Calculated properties

We ran hybrid DFT (HSE06) on a Si vacancy near the nitrided SiO₂/4H-SiC interfaces on both polar faces (0.6 Å into the 4H-SiC from interface 1, the Si face, (0001), of 4H-SiC against nitrided SiO2, at a site bonded to 3 C + 1 N) (remark: one site in one model; the defect moves or rebonds away from this site; this method missed its lab check) and found that its C1̄3 Fermi contact hyperfine constant A_iso of the most spin-polarized atom, charge state +1 is 132.8 MHz.
We ran DFT (r2SCAN) on Ga,V co-doped antipolar orthorhombic Pbca HfO₂ with 9.38% Ga and 9.38% V on the cation sites (0 GPa, Hf₂₆Ga₃V₃O₆₄ quasirandom supercell, single configuration) (remark: not checked against measurements) and found that its total energy relative to the ferroelectric orthorhombic phase (Pca21) is 42.1 meV per formula unit.
When sodium substituting for magnesium in magnesium oxide (Q = 0, S = 1/2, point group ~Cs) is calculated with hybrid DFT (HSE06) (remark: HSE06, which gave the structure, may spread the hole too far; its structure isn't quite that of the measured centre), the N↑ − N↓ summed over all Mg atoms is -0.04 electrons, the N↑ − N↓ summed over all Na atoms is 0.00 electrons and the N↑ − N↓ summed over all O atoms is 1.04 electrons.
We ran LAK on r2SCAN geometries on an O atom (bonded to 1 In, 1 Ga and 2 Zn; 3.09 Å from the defect) at an O vacancy holding two H (charge 0; as one H on metal and a hydroxyl; the missing O was bonded to 3 In; nearest metals In at 2.0 Å, In at 2.2 Å, In at 2.3 Å, Zn at 3.0 Å and In at 3.2 Å) in amorphous InGaZnO4 (remark: such values missed their lab check; a learned potential made the glass; includes a lasting rearrangement of the glass) and found that its ¹⁷O quadrupole coupling C_Q (eQV_zz/h) is -1.87 MHz.
When silver substituting for titanium in antiferrodistortive STO (μ_tot(q = 0) = 1 μB, μ_tot(q = -1) = 2 μB) is calculated with HISS (remark: one charge is never the lowest (negative U); the carrier changes its orbital on the way; depends on the cell's size; may include a distortion of the host itself; from an extrapolated curve; such barriers missed their lab check, and real ones can be far lower), the classical activation energy for hole capture at charge -1, from the CC diagram is 0.00 eV.
We ran hybrid DFT (HSE06) on La on Hf's site next to interstitial H in HfO2 (Pca21) (charge -1, spin 1/2, about C1 symmetry, nucleus: O with 2 Hf at 2.00 to 2.03 Å and 1 La at 2.40 Å, 2.47 Å from the atom with the most spin) (remark: this charge is never the stable one; the electron may be partly the host's own) and found that its p-orbital spin population in the atom's PAW sphere is 0.027 electrons.
We ran r2SCAN+rVV10 on 1T-TiS₂ monolayer, free-standing, with one top-side S point vacancy and one Zr atom (at the site of strongest binding) (remark: the atom pulls one of the sheet's from its place; a lower state that displaces an atom of the sheet isn't counted) and found that its out-of-plane position relative to the sheet center plane is 1.49 angstrom, its electrons lost by Zr according to Bader charge analysis is 1.78 e, its shortest Zr-S distance is 2.31 angstrom and its shortest Zr-Ti distance is 3.02 angstrom.
We ran DFT (r2SCAN) on tungsten carbide (P6̄m2, no. 187) (structure type WC, shear plane (0001), shear direction [21̄1̄0], other σ_ij = 0) (remark: past the first instability in r2SCAN) and found that its deformation energy (17.5% strain in shear) is 280.1 meV per atom, its deformation energy (21% strain in shear) is 380.8 meV per atom, its deformation energy (24.5% strain in shear) is 484.9 meV per atom, its deformation energy (26.2% strain in shear) is 536.6 meV per atom and its deformation energy (28% strain in shear) is 584.8 meV per atom.
We ran hybrid DFT (HSE06) on the boron–silicon complex (B_C–Si_C) in carbon (Fd3̄m, no. 227) (charge 0, spin 1/2, about C3v symmetry, nucleus: Si with 3 C at 1.73 Å and 1 B at 1.83 Å, part of the defect, 1.83 Å from the atom with the most spin) (remark: the isotropic part lacks core polarization) and found that its ²⁹Si A-tensor principal component of least magnitude is -97.2 MHz, its ²⁹Si A-tensor principal component of second-largest magnitude is -97.2 MHz and its ²⁹Si HF tensor principal value A_ii (largest in magnitude) is -245 MHz.
When Al on Si's site next to N on C's site in 4H-SiC (P63mc) (in its lowest form at each charge) is calculated with hybrid DFT (HSE06) (remark: not checked against measurements), the relaxation volume in charge state 0 is 0.5 Å³, the rate of change of formation energy with (001) in-plane biaxial tensile strain at charge 0 is -23 meV/%, the dE_f/dε for uniaxial stress ∥ [100] (ε > 0 in tension, q = 0, min. over orientations) is -11 meV/% and the maximum ∂E_form/∂ε over orientations, uniaxial tension along [100] with lateral relaxation, charge state 0 is -5 meV/%.
We ran ωB97M-V/SMD//B3LYP-D4 on the aqueous cleavage of the Si-O bond of SiF2-O in the ring SiF2O(SiH2O) (a cluster model of strained SiO2) by H3PO4 (3 further explicit waters, etchant at 1 mol/L, associative path) (remark: this method missed its lab check; no saddle was found, so a constrained structure stands in for it) and found that its electronic energy ΔE of the first TS (formation of the silicon-oxygen bond) with the isolated reactants as zero is -26.9 kJ mol⁻¹.
When the band of the rock of CH3 bonded to N (mixed with the rock of CH3 bonded to C; the higher in wavenumber of 2 such; 3 modes per cell) at the reacting site after the step Si-H* + Hf(NEtMe)4 → Si-Hf(NEtMe)3* + HNEtMe on Si0.5Ge0.5(100)-(2×1), with one H on each dimer atom (1.2 nm² cell) is calculated with DFT-PBEsol (remark: not checked against measurements; one random arrangement of the alloy; the product may have lower forms; rough, from few k-points), the per-cell infrared absorption intensity summed over x and y in the surface plane is 190 km/mol.
When the exchange reaction WO₂Cl₂(g) + SiF₄(g) → WO₂ClF(g) + SiClF₃(g) is calculated with ωB97X-D3(BJ), the reaction entropy ΔS_r (298 K, 1 bar) is 18.6 J/(mol K) and the ΔZPVE from reactants to products is -1.1 kJ mol⁻¹.
We ran DFT (r2SCAN) on a Ga atom (neighbours O at 1.84, 1.89 and 1.91 Å; H at 1.52 Å; nearest metal Ga at 2.68 Å; 1.52 Å from the defect) at an O vacancy holding one H (charge -1; as H on metal; the missing O was bonded to 2 In and 2 Ga; nearest metals In at 1.8 Å, Ga at 2.0 Å, In at 2.1 Å, Ga at 2.5 Å and Ga at 3.7 Å) in amorphous In-Ga mixed oxide with a molar In-to-Ga ratio of 1:2 (remark: such values missed their lab check; a learned potential made the glass; metals trap two of the electrons, and in HSE06 such forms are almost never as stable as charge +1; the sign means little, as η is near 1) and found that its gallium-71 quadrupolar coupling C_Q is 28.0 MHz and its electric-field-gradient (EFG) asymmetry η is 0.94.
When the reaction Rh(C2H4)2(acac)* → Rh(CH3C(O)CHC(CH2)O)(C2H4)2* + H* on Rh(211) precovered with 5.6 Al per nm² (1.78 nm² cell, acac: acetylacetonate) is calculated with optB88-vdW//rev-vdW-DF2 (remark: the same calculation in rev-vdW-DF2 missed its lab check on clean surfaces' barriers; it binds differently on the clean surface), the transition-state energy relative to that on the clean surface, both referenced to the gas phase is 0.09 eV.
We ran hybrid DFT (HSE06) on Re on Ga's site in GaAl7N8 (Cm) (an ordered alloy) and found that its d_min(Re–N), q = +1 is 1.92 angstrom, its displacement of Re from the lattice site in charge state +1 is 0.27 angstrom, its d_min(Re–N), q = 0 is 1.99 angstrom, its displacement of Re from the lattice site in charge state 0 is 0.41 angstrom, its d_min(Re–N), q = -1 is 2.08 angstrom and its displacement of Re from the lattice site in charge state -1 is 0.14 angstrom.